## Cd4 Mg1 Se1 Te4 (space group R3m)
PBEsol results
lowest Γ-point phonon frequency excluding acoustic modes (imaginary reported as negative): 20.54 1/cm

## Cd4MgSe2Te3 (space group R3m)
PET-MAD-S 1.6+D3(BJ) (machine-learned potential) results
lowest Γ-point phonon frequency excluding acoustic modes (imaginary reported as negative): 21.74 1/cm
Tr(κL)/3 at 300 K: 3.127 W m-1 K-1
in-plane (⊥ c) lattice thermal conductivity at 300 K: 3.409 W m-1 K-1
average lattice thermal conductivity of the isotopically pure crystal at 300 K: 3.179 W m-1 K-1

## Ga1 In5 P4 Sb2 (space group C222), -0.5% uniaxial strain along [010]
HSE06 results
lowest Γ-point phonon frequency excluding acoustic modes (imaginary reported as negative): 49.06 1/cm

## Al1 As1 In2 P2 (space group I-4m2), -1.6% biaxial strain in the (001) plane
GFN1-xTB (tight binding) results
lowest Γ-point phonon frequency excluding acoustic modes (imaginary reported as negative): 28.92 1/cm

## Al5 As1 Ga1 P5 (space group Cm), at 3 GPa
r²SCAN results
lowest Γ-point phonon frequency excluding acoustic modes (imaginary reported as negative): 85.55 1/cm
one-third of the trace of the high-frequency dielectric tensor: 7.760
isotropically averaged refractive index n(λ → ∞): 2.786

## rock-salt SrO (space group Fm-3m), +1.2% shear strain between [001] and [110]
PET-OMAD-S (machine-learned potential) results
lowest Γ-point phonon frequency excluding acoustic modes (imaginary reported as negative): 194.7 1/cm

## K2 S4 Zn1 Zr1 (space group P2/m)
vdW-DF3-opt1 results
lowest Γ-point phonon frequency excluding acoustic modes (imaginary reported as negative): -34.20 1/cm

## Bi3 Cu1 Hf2 (space group P-4m2)
r²SCAN results
lowest Γ-point phonon frequency excluding acoustic modes (imaginary reported as negative): 51.95 1/cm

## Ca1 Li2 Na2 P2 (space group R-3m), -1.6% uniaxial strain along [1-100]
r²SCAN results
lowest Γ-point phonon frequency excluding acoustic modes (imaginary reported as negative): 132.5 1/cm
one-third of the trace of the high-frequency dielectric tensor: 6.515
isotropically averaged refractive index n(λ → ∞): 2.552

## Ga1 N2 Y1 (space group P2/m)
HSE06 results
lowest Γ-point phonon frequency excluding acoustic modes (imaginary reported as negative): -282.8 1/cm

## Al2 In1 P3 (space group P3m1), at 2 GPa
r²SCAN results
lowest Γ-point phonon frequency excluding acoustic modes (imaginary reported as negative): 67.08 1/cm
Tr(κL)/3 at 300 K: 37.75 W m-1 K-1
in-plane (⊥ c) lattice thermal conductivity at 300 K: 45.85 W m-1 K-1
c-axis lattice thermal conductivity at 300 K: 21.56 W m-1 K-1
average lattice thermal conductivity of the isotopically pure crystal at 300 K: 37.84 W m-1 K-1

## In3Al2N2P3 (space group R3m), +2.4% uniaxial strain along [1-100]
PBEsol results
lowest Γ-point phonon frequency excluding acoustic modes (imaginary reported as negative): 39.76 1/cm